Calculated properties

[PBEsol+D3(BJ)+U] In3GaSe4 (space group P3m1), Zn substituting for Ga, 1 in 4: calculated occupied-unoccupied gap = 0.000 eV
[MS2] WMoS3Se (space group P3m1), Re substituting for Mo, 1 in 4: calculated occupied-unoccupied gap = 0.000 eV
[PBEsol] B1 YN, Zr_Y, 6.25% Zr doping: calculated occupied-unoccupied gap = 0.000 eV
[PBEsol] WN2 (space group Fd-3m, no. 227), Ge_N, site fraction 1/16: calculated occupied-unoccupied gap = 0.000 eV
[PBE] ordered PbTe0.25Se0.75 (space group Pm-3m, no. 221), Cu_i⁰, simulation box of 32 atoms: calculated occupied-unoccupied gap = 0.000 eV
[PBE] MgHg2SeTe2 (space group P3m1), Ag substituting for Hg (next to 3 Se and 1 Te), 12.5% Ag: calculated occupied-unoccupied gap = 0.000 eV
[LDA] ordered WSe1.25Te0.75 (space group P3m1, no. 156): calculated occupied-unoccupied gap = 0.165 eV
[HSE06] ordered Ge0.5Sn0.5O2 (space group P21/c, no. 14), V_Sn⁰, simulation box of 36 atoms: calculated occupied-unoccupied gap = 0.727 eV, total magnetization of the cell = 4 μB, largest on-site spin moment = 0.734 μB
[PBEsol+D3] GaAl5P4Sb2 (space group P1, no. 1), Ge_P (site 4 of 4), site fraction 1/8: calculated occupied-unoccupied gap = 0.000 eV
[HSE06] K2PdCl6 (space group Fm-3m, no. 225), S_Cl, 4.17% S doping: calculated occupied-unoccupied gap = 1.190 eV, total magnetization of the cell = 1 μB, largest on-site spin moment = 0.542 μB
[PBE] Ga2Al2AsSb3 (space group Pm, no. 6), Pb_Al (next to 1 As and 3 Sb), 25% Pb doping: calculated occupied-unoccupied gap = 0.000 eV
[r2SCAN+rVV10] W4S3Se2Te3 (space group Pm): calculated occupied-unoccupied gap = 0.000 eV
[WC] Ga2AlPAs2 (space group P3m1), Si substituting for Ga (next to 4 As), 25% Si: calculated occupied-unoccupied gap = 0.000 eV
[PBE0] TiO2 (space group P3121, no. 152), V_Ti⁰, simulation box of 27 atoms: calculated occupied-unoccupied gap = 1.756 eV, total magnetization of the cell = 2 μB, largest on-site spin moment = 0.363 μB
[PBE] HfSnSe4 (space group P-3m1, no. 164), Sb_Sn, site fraction 1/4 (remark: doubtful: the moment doesn't fit the electron count, so bands are partly filled on this k-mesh): calculated occupied-unoccupied gap = 0.000 eV
[HSEsol] InGa2PAs2 (space group P3m1, no. 156), Si_Ga (next to 1 As and 3 P), 25% Si doping: calculated occupied-unoccupied gap = 0.000 eV
[r²SCAN] ordered Ga0.75Al0.25Sb (space group Cm, no. 8), Pb_Al (site 1 of 2), site fraction 1/4: calculated occupied-unoccupied gap = 0.000 eV
[HSEsol] Ag2InGaTe4 (space group I-4, no. 82), Ge_Ga, site fraction 1/4 (remark: doubtful: the step to a band edge, which was taken from another method's bands, may not hold here): calculated occupied-unoccupied gap = 0.000 eV
[PBE+D4] In3GaTeSe3 (space group P3m1), neutral Ga vacancy, 32-atom cell: calculated occupied-unoccupied gap = 0.000 eV
[PBEsol] In6PSb5 (space group Pm, no. 6), Si_Sb (site 4 of 5), site fraction 1/10: calculated occupied-unoccupied gap = 0.000 eV
[PBE] antifluorite Mg2Ge (space group Fm-3m), In substituting for Mg, 1 in 16: calculated occupied-unoccupied gap = 0.000 eV
[r²SCAN] ordered SnSe0.5Te0.5 (space group R-3m, no. 166), Sn_i⁰, simulation box of 28 atoms: calculated occupied-unoccupied gap = 0.000 eV
[PBE] InGa2Al3Sb6 (space group P3m1, no. 156): calculated occupied-unoccupied gap = 0.000 eV
[PBE] InGaAsSb (space group P3m1, no. 156), Se_Sb, site fraction 1/9: calculated occupied-unoccupied gap = 0.000 eV
[B3LYP] SnGe3Se2Te2 (space group R3m, no. 160), V_Se⁰ (next to 3 Ge and 3 Sn), simulation box of 32 atoms: calculated occupied-unoccupied gap = 0.564 eV
[PBE0@PBE] ordered Mg0.875Zn0.125O (space group Cmmm, no. 65), Au_Mg (site 3 of 3), 7.14% Au doping: calculated occupied-unoccupied gap = 2.765 eV, total magnetization of the cell = 1 μB, largest on-site spin moment = 0.494 μB
[PBEsol] PbSi3C4 (space group P3m1, no. 156): calculated occupied-unoccupied gap = 0.153 eV
[HSE06] Cd6S5Se (space group P3m1, no. 156), As_S (site 5 of 5), 20% As doping (remark: doubtful: the step to a band edge, which was taken from another method's bands, may not hold here): calculated occupied-unoccupied gap = 0.000 eV
[PBEsol+D3(BJ)] Na3Bi (space group Fm-3m, no. 225): calculated occupied-unoccupied gap = 0.000 eV
[PBE] ordered Ga0.6Al0.4Sb (space group I-4m2, no. 119), Bi_Sb (next to 4 Al), 4% Bi doping: calculated occupied-unoccupied gap = 0.200 eV, calculated largest Eg near the Fermi energy = 0.200 eV [observed: Ga0.6Al0.4Sb (alloy, F-43m): band gap 1.16 eV (300 K, cast ingot, p-type 8.6e17 to 2.8e18 cm-3, optical)]
[optB88-vdW] HfSSe (space group P3m1), Cl substituting for Se (site 1 of 4), 8.33% Cl (remark: doubtful: the moment doesn't fit the electron count, so bands are partly filled on this k-mesh): calculated occupied-unoccupied gap = 0.000 eV
[PBEsol] Ge4CoSi11 (space group Cm, no. 8), dopants on nearby sites (remark: doubtful: the moment doesn't fit the electron count, so bands are partly filled on this k-mesh): calculated occupied-unoccupied gap = 0.000 eV